monoclinic HfO2 in P21/c, S on O's site next to Ti on Hf's site, charge -2, spin 1, on the O site with 3 Hf at a mean 2.08 Å, about C1 symmetry, nucleus: O with 3 Hf at 2.10 to 2.15 Å and 1 Ti at 2.22 Å, 2.22 Å from the atom with the most spin
functional: r2SCAN on HSE06 geometries
local spin population from Voronoi analysis: 0.045 electrons

4H-SiC in P63mc, Ag on Si's site, 4H polytype, charge -1, spin 1, on the hexagonal site of Si, about C3v symmetry, nucleus: Si with 4 C at 1.83 to 1.89 Å, 1.83 Å from the atom with the most spin, mean of 3 alike
functional: DD-PBE0 on HSE06 geometries
local spin population from Voronoi analysis: 0.003 electrons